Computed values

Within LC-ωPBE-D3(BJ)/SMD//B3LYP-D4, the aqueous cleavage of the Si-H bond of Si-H at a corner of a ten-atom cage cut from silicon and capped with H, as on a (111) face (a cluster model of silicon) by NH2O⁻ (3 further explicit waters, etchant at 1 mol/L, an alternative to the lowest path found, associative path) (remark: this method missed its lab check) is found to have a Gibbs energy barrier at 25 °C (largest rise from the reactants or any minimum reached first) of 122.1 kJ/mol. aqueous Si–Si hydrolysis of the silicon model cluster SiH₂(SiH₃)–SiH₃ (2 further explicit waters, in pure water, direct path with no adduct) was studied in PBE0-D3(BJ)/SMD//B3LYP-D4 (remark: this method missed its lab check), where its Gibbs energy barrier at 25 °C (largest rise from the reactants or any minimum reached first) equals 146.0 kJ/mol and its log10 of the Eyring rate per bond in s⁻¹ (25 °C, in pure water) equals -12.8. Within ωB97M-V/SMD//B3LYP-D4, the reaction of the F⁻ anion with the silicon nitride model compound SiF₃-NHSi(NH₂)₃ to break the Si–N bond under aqueous conditions (3 further explicit waters, etchant at 1 mol/L, associative path) (remark: this method missed its lab check; ωB97M-V's Si-N barriers are far below those from measured etch rates) is found to have a Gibbs energy barrier at 25 °C (largest rise from the reactants or any minimum reached first) of 43.1 kJ/mol, a log10 of the Eyring rate per bond in s⁻¹ (25 °C, 1 mol/L of etchant) of 5.2 and a log10 of the second-order Eyring rate constant per bond in L mol⁻¹ s⁻¹ (25 °C, dilute limit) of 5.2. Within LC-ωPBE-D3(BJ)/SMD//B3LYP-D4, the HF-induced splitting of the Si–N bond in a water-solvated silicon nitride cluster (SiF₃-N(SiH₃)₂) (no further explicit waters, etchant at 1 mol/L, associative path) (remark: this method missed its lab check; ωB97M-V's Si-N barriers are far below those from measured etch rates) is found to have a Gibbs energy barrier at 25 °C (largest rise from the reactants or any minimum reached first) of 94.1 kJ/mol and a log10 of the Eyring rate per bond in s⁻¹ (25 °C, 1 mol/L of etchant) of -3.7. Within LC-ωPBE-D3(BJ)/SMD//B3LYP-D4, Si-C bond cleavage of the SiF₃-C₂H₅ cluster by F⁻ in aqueous solution (pristine or plasma-exposed low-k film model) (3 further explicit waters, etchant at 1 mol/L, an alternative to the lowest path found, associative path) (remark: this method missed its lab check) is found to have a Gibbs energy barrier at 25 °C (largest rise from the reactants or any minimum reached first) of 141.6 kJ/mol. Within PBE0-D3(BJ)/SMD//B3LYP-D4, Si–N bond cleavage by aqueous H₂F₃⁻ in the silicon nitride cluster model Si(NH₂)F₂-NHSiH₃ (3 further explicit waters, etchant at 1 mol/L, an alternative to the lowest path found, associative path) (remark: this method missed its lab check; rough, as a constrained structure stands in for a saddle; ωB97M-V's Si-N barriers are far below those from measured etch rates) is found to have a Gibbs energy barrier at 25 °C (largest rise from the reactants or any minimum reached first) of 47.4 kJ/mol. the aqueous cleavage of the Si-Si bond of SiF3-SiH2PH2 (a cluster model of phosphorus-doped silicon) by F⁻ (3 further explicit waters, etchant at 1 mol/L, an alternative to the lowest path found, associative path) was studied in DLPNO-CCSD(T)/CBS//B3LYP-D4 plus ωB97M-V/SMD solvation (remark: this method missed its lab check; rough, as a constrained structure stands in for a saddle), where its Gibbs energy barrier at 25 °C (largest rise from the reactants or any minimum reached first) equals 75.8 kJ/mol. the reaction of the F⁻ anion with Ge(OH)–OGeOH (model compound for GeO) that cleaves the Ge–O linkage in water (3 further explicit waters, etchant at 1 mol/L, associative path) was studied in PBE0-D3(BJ)/SMD//B3LYP-D4 (remark: this method missed its lab check; counts from a minimum that may not be reached), where its Gibbs energy barrier at 25 °C (largest rise from the reactants or any minimum reached first, even off the path) equals 64.0 kJ/mol and its log10 of the Eyring rate per bond in s⁻¹ (25 °C, 1 mol/L of etchant) equals 1.6.